Relaxed structures from a DFT study of an Al vacancy near the interface of Al2O3 on Al0.25Ga0.75N(0001)

They can include metastable forms and reference structures, such as a clean host or a free molecule. Learned potentials proposed many of the starting structures, and made any amorphous part.

A periodic cell (Al141Ga112H8N150O158, charge +2, net moment 1 μB), relaxed in HSE06:
569
Lattice="11.037 11.47 0 -11.92 11.47 0 -0.3357 -0.4538 23.5157" pbc="T T T"
N 2.531 4.034 0.042
N 3.048 12.366 0.016
N -0.538 4.802 0.111
N -3.644 5.508 0.081
N 0.805 10.098 0.06
N -3.192 13.88 0.148
N 5.129 14.665 0.06
N 2.087 15.483 0.124
N -0.963 16.278 0.117
N -4.067 16.986 0.061
N 0.394 21.602 0.134
N 0.359 1.687 0.18
N 4.715 6.308 0.195
N -4.566 8.606 0.197
N 6.925 8.608 0.187
N 3.947 9.34 0.249
N -0.082 13.162 0.199
Ga -9.701 13.667 0.175
N 8.288 13.88 0.165
N 4.254 17.789 0.232
N 1.734 7.091 0.274
N -1.443 7.851 0.326
N -7.564 9.389 0.327
N -2.355 10.927 0.321
N 9.118 10.939 0.338
N -5.36 11.621 0.264
N 6.092 11.647 0.322
N 1.296 18.573 0.304
N -1.866 19.333 0.337
Ga -1.011 3.029 0.739
Al 4.724 12.942 0.729
Al -6.67 12.955 0.728
Ga 1.74 13.661 0.723
Ga -1.439 14.485 0.748
Ga -4.556 15.205 0.679
Ga 6.894 15.205 0.684
Ga -7.582 15.946 0.707
Ga 1.211 5.273 0.751
Ga -1.92 6.017 0.804
Ga -4.949 6.78 0.789
Al 3.489 7.589 0.834
Ga 0.347 8.37 0.84
Ga 2.565 10.636 0.753
Ga -8.901 10.72 0.846
Ga -0.521 11.35 0.802
Ga 3.87 15.953 0.775
Ga 0.782 16.736 0.81
Ga -2.339 17.479 0.806
Ga -5.369 18.246 0.766
Ga -0.972 22.802 0.817
Ga -2.815 9.109 0.896
Ga 8.667 9.096 0.894
Al 5.662 9.847 0.855
Al -5.807 9.861 0.876
Al -3.633 12.195 0.874
Al 7.832 12.199 0.88
Al 3.038 19.077 0.884
Ga -0.078 19.835 0.869
N -6.525 12.925 2.551
N -0.935 2.963 2.706
N 4.324 4.493 2.678
N 1.228 5.31 2.728
N -4.962 6.809 2.746
N 6.531 6.808 2.724
N 3.395 7.561 2.727
N 5.655 9.896 2.745
N 2.551 10.672 2.717
N -0.517 11.374 2.746
N 4.722 12.874 2.676
N 1.71 13.648 2.7
N -1.398 14.45 2.701
N -4.498 15.236 2.673
N 6.95 15.207 2.69
N 3.865 15.983 2.736
N -1.865 6.005 2.764
N 0.381 8.318 2.784
N -2.753 9.088 2.814
N 8.714 9.079 2.814
N -5.817 9.903 2.758
N 10.917 11.345 2.764
N -3.627 12.141 2.752
N 7.789 12.158 2.765
N 0.8 16.79 2.765
N -2.298 17.496 2.762
N 2.944 19.098 2.771
N -0.048 19.791 2.812
N -8.96 10.858 2.994
Ga 4.783 6.319 3.334
Ga 3.863 9.378 3.344
Al -5.401 11.69 3.291
Al 6.037 11.658 3.34
Al 2.992 12.407 3.336
Ga -0.079 13.173 3.35
Ga -3.187 13.947 3.328
Ga -6.26 14.618 3.263
Ga 5.178 14.675 3.321
Ga 2.1 15.451 3.349
Ga 2.647 4.312 3.446
Ga -0.542 4.756 3.396
Ga -3.658 5.514 3.361
Al 1.669 7.095 3.364
Ga -1.419 7.81 3.379
Ga -4.523 8.589 3.409
Ga 6.938 8.581 3.405
Ga -7.569 9.416 3.424
Ga 0.809 10.129 3.394
Ga -2.298 10.889 3.388
Ga 9.091 10.855 3.409
Ga 8.24 13.952 3.364
Ga -0.969 16.219 3.38
Ga -4.076 16.979 3.352
Ga 4.303 17.775 3.362
Al 1.24 18.521 3.398
Ga -1.862 19.267 3.394
Ga 0.07 1.578 3.499
Ga 0.296 21.557 3.475
N -9.04 12.131 3.659
N -8.67 12.195 5.045
N -5.401 11.621 5.209
N 6.069 11.641 5.24
N -6.303 14.662 5.237
N -2.706 2.469 5.313
N 2.531 3.939 5.278
N -0.558 4.692 5.342
N -3.672 5.536 5.313
N -6.688 6.3 5.316
N 4.78 6.292 5.291
N 1.659 7.011 5.259
N -1.445 7.827 5.33
N -7.637 9.348 5.346
N 3.831 9.375 5.293
N 0.822 10.116 5.339
N -2.306 10.827 5.343
N 2.955 12.359 5.253
N -0.136 13.183 5.309
N -3.148 13.936 5.296
N 5.196 14.676 5.279
N 2.095 15.437 5.301
N -1.004 16.167 5.34
N -4.127 16.999 5.306
N 1.211 18.491 5.292
N -1.911 19.287 5.341
N 0.263 1.694 5.355
N 6.971 8.55 5.353
N -4.491 8.552 5.358
N 9.148 10.824 5.354
N 0.324 21.546 5.391
Ga -6.744 12.863 5.777
Ga 2.065 2.148 5.906
Ga -4.083 3.733 5.926
Ga -1.889 6.029 5.928
Al -4.954 6.799 5.915
Al 6.521 6.791 5.908
Ga 3.423 7.573 5.912
Ga 0.34 8.324 5.936
Al -2.746 9.08 5.931
Al 8.711 9.062 5.946
Ga -5.837 9.855 5.924
Ga 5.619 9.861 5.917
Al -8.974 10.508 5.948
Al 2.544 10.625 5.924
Ga -3.636 12.141 5.906
Ga 7.82 12.142 5.941
Ga 4.721 12.893 5.903
Ga 1.645 13.653 5.946
Al -1.427 14.416 5.939
Ga -4.516 15.181 5.896
Ga -7.575 15.956 5.897
Ga 3.868 15.964 5.896
Ga -2.335 17.47 5.927
Ga 2.982 19.01 5.939
Al -1.014 2.97 5.986
Ga 1.193 5.255 5.975
Ga 10.906 11.331 6.028
Ga -0.536 11.383 5.961
Ga 0.769 16.702 5.959
Ga -0.13 19.738 5.973
N 4.255 4.48 7.816
N -4.951 6.797 7.8
N 6.519 6.793 7.791
N -2.73 9.088 7.824
N 8.741 9.086 7.836
N -8.933 10.587 7.822
N 2.56 10.597 7.822
N -6.81 12.888 7.751
N 3.821 15.955 7.834
N 2.049 2.203 7.867
N -0.991 2.897 7.872
N -4.047 3.691 7.872
N 1.244 5.21 7.922
N -1.865 6.002 7.863
N -8.058 7.603 7.883
N 3.426 7.609 7.859
N 0.345 8.303 7.88
N -5.901 9.861 7.862
N 5.577 9.866 7.86
N -0.506 11.409 7.917
N -3.652 12.164 7.866
N 7.833 12.167 7.891
N 4.711 12.907 7.851
N 1.608 13.687 7.922
N -1.434 14.363 7.851
N -4.504 15.15 7.85
N 0.798 16.681 7.932
N -2.319 17.465 7.866
N -0.11 19.762 7.91
N -0.076 -0.068 7.951
Ga -6.724 6.284 8.424
Ga 4.749 6.287 8.415
Ga -4.518 8.607 8.441
Ga 6.946 8.604 8.444
Al -3.183 13.905 8.449
Ga -6.311 14.671 8.406
Ga 5.176 14.696 8.445
Al -2.746 2.439 8.477
Al 2.563 3.951 8.469
Ga -0.584 4.715 8.522
Ga -3.645 5.516 8.473
Ga 1.675 7.048 8.511
Ga -1.425 7.788 8.507
Al -7.627 9.358 8.472
Al 3.848 9.37 8.468
Ga 0.802 10.087 8.536
Ga -2.294 10.879 8.495
Ga 9.168 10.87 8.527
Ga -5.441 11.655 8.466
Ga 6.044 11.653 8.508
Ga -8.538 12.37 8.499
Ga 2.945 12.383 8.511
Al -0.12 13.15 8.541
Al 2.123 15.427 8.484
Ga -1.025 16.172 8.509
Ga -4.097 16.973 8.466
Ga 1.228 18.5 8.526
Ga -1.883 19.241 8.524
Al 0.317 1.677 8.551
Ga -10.687 10.068 8.562
N -6.713 6.269 10.339
N 4.76 6.264 10.329
N -3.153 13.928 10.332
N -6.33 14.719 10.343
N -2.708 2.461 10.353
N 2.642 3.962 10.373
N -3.67 5.53 10.417
N -1.42 7.752 10.45
N -4.544 8.691 10.37
N 6.928 8.686 10.374
N -7.635 9.405 10.363
N 3.847 9.403 10.362
N -2.272 10.878 10.441
N -5.48 11.673 10.427
N 5.158 14.733 10.377
N 2.205 15.441 10.393
N -4.122 16.991 10.413
N 0.3 1.675 10.492
N -0.606 4.691 10.48
N 1.69 7.017 10.476
N -10.637 10.031 10.514
N 0.845 10.035 10.498
N 9.203 10.875 10.464
N 6.012 11.667 10.464
N -8.565 12.353 10.46
N 2.92 12.353 10.478
N -0.145 13.144 10.492
N -1.054 16.158 10.477
N 1.245 18.486 10.492
N -1.871 19.217 10.464
Ga -4.08 3.711 10.923
Ga 1.233 5.191 10.892
Ga -4.528 15.168 10.904
Ga 0.784 16.655 10.898
Al -1.027 2.925 11.049
Al 4.378 4.544 10.975
Ga -4.978 6.86 10.962
Ga 6.495 6.853 10.965
Ga -7.988 7.587 10.975
Ga 3.492 7.588 10.972
Ga -2.735 9.103 11
Ga 8.736 9.096 11.012
Al -5.89 9.903 10.972
Al 5.585 9.899 10.989
Ga -3.655 12.147 11.042
Ga -6.808 12.972 11.019
Ga 4.674 12.976 11.03
Al -1.472 14.391 11.04
Al 3.936 16.022 10.991
Ga 2.077 2.22 11.073
Ga 0.336 8.248 11.145
Al -8.931 10.592 11.113
Al 2.547 10.593 11.11
Ga 7.826 12.151 11.072
Ga 1.636 13.69 11.066
Ga -1.945 6.007 11.176
Ga -11.988 11.277 11.196
Ga -0.508 11.279 11.18
Ga -2.394 17.464 11.177
Ga -0.112 19.709 11.157
H -3.657 12.158 12.582
H 7.856 12.178 12.611
O 1.165 4.987 12.718
O -4.868 7.345 12.722
O 6.603 7.346 12.725
O -6.14 9.907 12.713
O 5.326 9.904 12.727
O -4.591 14.827 12.738
O -7.185 16.219 12.74
O 0.705 16.452 12.725
O -7.592 7.479 12.772
O 3.883 7.471 12.769
O -2.399 8.953 12.818
O -7.19 13.49 12.833
O 4.296 13.488 12.845
O 6.894 14.835 12.752
O 4.296 16.228 12.753
O -2.847 20.429 12.83
O -1.074 2.974 12.871
O -8.881 10.798 12.905
O 2.589 10.783 12.904
O -1.521 14.442 12.866
O 1.872 2.425 12.988
O -2.47 6.107 13.006
O 0.242 7.868 13.043
O -0.24 10.725 12.985
O 1.434 13.889 12.988
O -2.92 17.579 13.01
O -0.68 22.203 12.999
O -0.205 19.341 13.054
Al -3.311 7.645 13.557
Al -6.228 14.845 13.622
Al 5.25 14.849 13.629
Al -3.759 19.116 13.561
Al 0.506 3.568 13.672
Al -6.144 8.292 13.687
Al 5.323 8.293 13.694
Al -3.169 14.324 13.749
Al 0.068 15.019 13.665
Al -2.724 2.849 13.756
Al 4.003 6.032 13.792
Al 0.844 6.369 13.783
Al -7.301 10.733 13.821
Al 4.162 10.737 13.835
Al 3.559 17.51 13.797
Al 0.396 17.836 13.789
Al -0.894 9.192 13.944
Al -8.596 13.629 13.981
Al 2.884 13.627 13.982
Al -1.34 20.662 13.954
Al 1.143 11.149 14.185
Al -10.333 11.154 14.197
O -0.359 5.346 14.589
O 2.42 6.162 14.646
O -3.222 12.747 14.609
O 8.264 12.749 14.63
O -0.809 16.833 14.607
O 1.974 17.636 14.647
O -4.5 8.561 14.748
Al -2.141 5.703 14.793
O 6.971 8.561 14.754
O -6.37 11.875 14.804
O 5.115 11.867 14.815
O -7.764 14.991 14.845
O 3.716 14.99 14.845
Al -2.586 17.178 14.799
O -6.366 6.781 14.912
O 5.109 6.774 14.914
O -7.22 9.308 14.854
O 4.246 9.305 14.864
O -1.875 7.597 14.986
O 2.673 12.148 14.988
O -8.815 12.163 15
O -2.323 19.074 14.991
O 0.455 0.794 15.089
O -2.445 3.954 15.056
O 0.752 9.642 15.118
O -1.989 10.194 15.111
O 9.489 10.197 15.122
O 0.01 12.267 15.066
O -5.22 14.381 15.078
O 6.264 14.38 15.08
O -2.896 15.428 15.051
O 0.316 21.116 15.123
Al -1.744 11.918 15.253
Al 9.738 11.918 15.273
O 0.846 3.351 15.404
Al -4.864 12.55 15.424
Al 6.614 12.553 15.432
O 0.403 14.823 15.398
O -3.946 5.852 15.531
O -4.393 17.325 15.541
Al -3.459 9.541 15.832
Al 8.015 9.544 15.837
Al -4.957 7.239 16.001
Al 6.516 7.242 16.006
Al -3.971 4.139 16.18
Al -4.414 15.609 16.183
Al -0.114 4.745 16.326
Al -7.395 12.223 16.344
Al -0.553 16.216 16.331
Al 2.364 6.35 16.412
O -4.197 11.01 16.393
O 7.283 11.012 16.409
Al 4.083 12.225 16.35
Al 1.923 17.817 16.417
Al -7.439 9.023 16.54
Al 0.561 1.939 16.566
Al 4.035 9.035 16.554
Al 0.112 13.404 16.555
Al -7.56 15.324 16.587
Al 3.915 15.329 16.585
O -8.954 8.1 16.724
O 2.524 8.099 16.733
O -1.154 1.295 16.793
O -1.722 5.688 16.819
Al 0.993 9.105 16.767
O -1.605 12.764 16.771
O -2.167 17.17 16.829
Al 0.56 20.575 16.77
O 0.747 6.147 16.855
Al -1.829 7.47 16.904
O 0.311 17.612 16.876
Al -2.268 18.95 16.907
O -3.484 8.175 16.976
O -5.761 12.798 17.026
O 5.719 12.809 17.03
O -3.924 19.653 16.985
O -8.095 13.734 17.146
O 3.383 13.735 17.134
O -6.159 7.948 17.217
O 5.319 7.957 17.219
O -5.989 15.88 17.236
O 5.494 15.887 17.225
O 3.256 5.097 17.299
O -0.666 8.771 17.301
O -7.521 10.656 17.286
O 3.961 10.665 17.299
O 2.836 16.585 17.291
O -1.1 20.251 17.3
O -0.182 3.424 17.567
O -0.644 14.889 17.555
O -2.984 3.708 17.673
O -3.426 15.179 17.669
Al -4.744 11.751 17.917
Al 6.722 11.758 17.925
Al -2.305 13.86 17.947
Al -1.875 2.384 17.958
O -10.391 12.833 18.04
O 1.074 12.811 18.003
O -9.905 9.812 18.364
O 1.566 9.81 18.355
Al -2.402 5.252 18.561
O -3.426 12.573 18.639
Al -2.83 16.719 18.555
O 8.046 12.569 18.655
Al -8.65 13.705 18.819
Al 2.815 13.71 18.805
O -1.757 7.102 18.861
Al -6.415 7.583 18.933
Al 5.078 7.605 18.94
O -2.178 18.607 18.87
Al -1.19 9.228 18.965
Al 5.442 16.022 19.039
Al -1.628 20.677 18.972
O -5.565 10.694 19.071
O 5.907 10.712 19.09
Al -10.401 11.385 19.097
Al 1.084 11.393 19.097
Al -6.023 16.027 19.055
Al 2.939 5.258 19.217
O -2.789 10.017 19.218
Al -7.376 10.546 19.18
Al 4.086 10.58 19.211
O -0.63 10.937 19.177
O 1.665 15.072 19.223
Al 2.485 16.699 19.247
O -1.069 22.402 19.182
Al 0.261 3.362 19.341
O 2.118 3.601 19.322
O 4.661 5.94 19.285
O 1.676 6.574 19.342
O -7.741 8.726 19.253
O 3.744 8.741 19.267
O 8.703 10.022 19.256
Al -0.165 14.84 19.336
O 4.206 17.396 19.307
O 1.245 18.046 19.368
O -0.935 2.066 19.486
O -0.846 4.84 19.524
Al 1.942 8.378 19.518
O -8.493 11.987 19.48
O 2.955 12.004 19.473
O -1.37 13.544 19.481
O 4.346 14.674 19.535
O -1.273 16.325 19.506
Al 1.507 19.844 19.539
O -3.961 5.121 19.581
Al -2.073 11.872 19.563
Al 9.404 11.861 19.568
O -7.142 14.679 19.554
O -4.383 16.606 19.572
Al -0.191 6.586 19.69
Al -4.364 9.595 19.722
Al 7.114 9.619 19.732
Al -0.618 18.053 19.698
O -5.009 8.015 19.827
O 6.499 8.03 19.815
O 0.114 8.436 19.951
O -0.316 19.918 19.974
O -10.324 11.138 21.027
O 1.143 11.128 21.016
O 0.513 3.519 21.231
O 3.053 5.115 21.155
O -7.47 10.509 21.184
O 3.983 10.543 21.191
O -5.192 13.493 21.201
O 6.258 13.478 21.246
O 0.102 14.999 21.221
O 2.595 16.523 21.184
O 2.045 8.59 21.341
O -2.63 12.004 21.288
O 8.862 12.014 21.308
O -9.43 8.603 21.372
O -8.552 13.666 21.429
O 2.962 13.682 21.435
Al 4.769 14.341 21.412
Al -6.668 14.35 21.426
O -6.118 16.181 21.409
O -2.568 3.776 21.487
Al -3.912 5.057 21.513
O -0.671 6.3 21.46
O -4.239 9.674 21.493
O 7.243 9.69 21.505
Al -8.685 11.824 21.45
Al 2.738 11.855 21.543
O -2.982 15.252 21.479
O 5.332 16.165 21.45
Al -4.317 16.534 21.503
O -1.094 17.769 21.466
Al 2.242 3.615 21.573
O -3.476 6.849 21.615
O -6.68 7.58 21.645
O 4.832 7.584 21.601
O -1.455 9.201 21.626
Al 0.472 9.525 21.622
O -3.888 18.335 21.609
Al 0.047 21.003 21.648
Al -0.915 4.483 21.683
Al -1.324 15.945 21.71
O -1.862 20.69 21.677
Al 4.486 5.846 21.841
Al -4.87 8.004 21.764
Al 6.632 8.008 21.753
Al -3.581 13.52 21.766
Al 7.877 13.519 21.774
Al 1.794 15.034 21.751
Al 3.666 8.937 21.892
Al 4.007 17.298 21.875
Al -1.864 7.471 22.012
Al -7.821 8.942 21.953
Al -2.731 10.401 22.018
Al 8.753 10.404 22.027
Al -2.276 18.941 22.023
H -0.138 1.16 22.686
H -0.424 12.686 22.696
H 1.374 6.679 22.771
H -5.641 11.099 22.76
H 5.78 11.176 22.813
H 0.938 18.142 22.8
N -8.722 11.908 23.503
N -6.669 14.227 23.496
